Simulation summary

w-boron nitride [P6_3mc, no. 186], biaxial ε_∥ = +0.5%, (10-10) plane
functional: DFT-PBEsol
lattice parameter c: 4.226 angstrom
density: 3.470 g/cm^3
mean nearest-neighbor separation: 1.560 angstrom
minimum first-shell coordination distance d_min of N: 1.560 angstrom
longest N–X distance (X = first-shell neighbor): 1.583 angstrom
strain along the (10-10) plane normal: -0.105 %
measured: unstrained BN (w-BN, P63mc): a = 2.55, c = 4.213 Å (298 K, X-ray structural analysis); unstrained BN (wurtzite, P63mc): density = 3.454 g/cm³ (calculated from X-ray data)

HfZr2N3 [I4/mmm, no. 139], biaxial ε_∥ = -1%, (100) plane
functional: DFT-PBEsol
lattice parameter c: 13.47 angstrom
density: 9.699 g/cm^3
mean nearest-neighbor separation: 2.233 angstrom
minimum first-shell coordination distance d_min of N: 2.202 angstrom
longest N–X distance (X = first-shell neighbor): 2.272 angstrom
strain along the (100) plane normal: 0.710 %

SnHfO4 [I4_1/a, no. 88]
functional: DFT-PBEsol
remark: doubtful
lattice parameter c: 10.49 angstrom
mean bond length between the Hf site and its 4 nearest neighbours: 2.115 angstrom

Y5Pb3 [P6_3/mcm, no. 193], biaxial ε_∥ = +1%, (10-10) plane
functional: DFT-r2SCAN
lattice parameter c: 6.727 angstrom
density: 7.416 g/cm^3
mean nearest-neighbor separation: 3.140 angstrom
minimum first-shell coordination distance d_min of Y: 3.094 angstrom
longest Y–X distance (X = first-shell neighbor): 4.001 angstrom
strain along the (10-10) plane normal: -0.504 %

Co3Ni2Si10 [R-3m, no. 166], biaxial ε_∥ = -1.6%, (11-20) plane
functional: DFT-PBE
lattice parameter c: 45.97 angstrom
density: 5.006 g/cm^3
mean nearest-neighbor separation: 2.276 angstrom
minimum first-shell coordination distance d_min of Co: 2.239 angstrom
longest Co–X distance (X = first-shell neighbor): 2.336 angstrom
strain along the (11-20) plane normal: 1.241 %

rutile hafnium oxide [P4_2/mnm, no. 136], +1.2% uniaxial strain parallel to [100]
functional: DFT-PBEsol
lattice parameter c: 3.194 angstrom
density: 9.418 g/cm^3
mean nearest-neighbor separation: 2.078 angstrom
minimum first-shell coordination distance d_min of Hf: 2.078 angstrom
longest Hf–X distance (X = first-shell neighbor): 2.080 angstrom
average transverse strain: -0.457 %
measured: unstrained HfO2 (phase not stated): density = 10.1 g/cm³

TiWO5 [Amm2, no. 38]
functional: DFT-PBEsol
remark: doubtful
lattice parameter c: 12.69 angstrom

Sr2TiNbO6 [P4/mmm, no. 123], +1.5% uniaxial strain parallel to [100]
functional: DFT-PBEsol
lattice parameter c: 7.900 angstrom
density: 5.461 g/cm^3
mean nearest-neighbor separation: 2.124 angstrom
minimum first-shell coordination distance d_min of Ti: 1.966 angstrom
longest Ti–X distance (X = first-shell neighbor): 2.009 angstrom
average transverse strain: -0.294 %

HfNbO4 [P-4m2, no. 115], -0.75% uniaxial strain parallel to [100]
functional: DFT-PBEsol
lattice parameter c: 5.042 angstrom
density: 8.833 g/cm^3
mean nearest-neighbor separation: 2.045 angstrom
minimum first-shell coordination distance d_min of Hf: 2.053 angstrom
longest Hf–X distance (X = first-shell neighbor): 2.061 angstrom
average transverse strain: 0.243 %

BST50 [I4mm, no. 107], -2% uniaxial strain parallel to [100]
functional: DFT-PBEsol
lattice parameter c: 8.047 angstrom
density: 5.652 g/cm^3
mean nearest-neighbor separation: 2.066 angstrom
minimum first-shell coordination distance d_min of Ba: 2.728 angstrom
longest Ba–X distance (X = first-shell neighbor): 2.854 angstrom
average transverse strain: 0.684 %

Si3C [R3m, no. 160], -2% uniaxial strain parallel to [0001]
functional: DFT-PBEsol
lattice parameter c: 17.69 angstrom

In2NAs [R3m, no. 160], biaxial ε_∥ = +1%, (11-20) plane
functional: DFT-PBE
lattice parameter c: 20.21 angstrom
density: 5.869 g/cm^3
mean nearest-neighbor separation: 2.327 angstrom
minimum first-shell coordination distance d_min of In: 2.194 angstrom
longest In–X distance (X = first-shell neighbor): 2.363 angstrom
strain along the (11-20) plane normal: -0.911 %

Hf4ZrN5 [R-3m, no. 166], +1% uniaxial strain parallel to [11-20]
functional: DFT-PBEsol
lattice parameter c: 38.99 angstrom
density: 12.68 g/cm^3
mean nearest-neighbor separation: 2.239 angstrom
minimum first-shell coordination distance d_min of Hf: 2.219 angstrom
longest Hf–X distance (X = first-shell neighbor): 2.259 angstrom
average transverse strain: -0.298 %

SrCaRe2Bi4 [P4mm, no. 99]
functional: DFT-PBE
remark: doubtful
lattice parameter c: 11.04 angstrom

Ru9Pt [P-6m2], -0.5% biaxial strain in the (10-10) plane
functional: DFT-r2SCAN
lattice parameter c: 21.39 angstrom
density: 13.49 g/cm^3
mean nearest-neighbor separation: 2.618 angstrom
minimum first-shell coordination distance d_min of Ru: 2.584 angstrom
longest Ru–X distance (X = first-shell neighbor): 2.763 angstrom
strain along the (10-10) plane normal: 0.347 %

FeCoB2 [I-4m2, no. 119], -1% uniaxial strain parallel to [100]
functional: DFT-PBEsol
lattice parameter c: 14.61 angstrom
density: 7.374 g/cm^3
mean nearest-neighbor separation: 1.941 angstrom
minimum first-shell coordination distance d_min of B: 1.790 angstrom
longest B–X distance (X = first-shell neighbor): 1.802 angstrom
average transverse strain: 0.318 %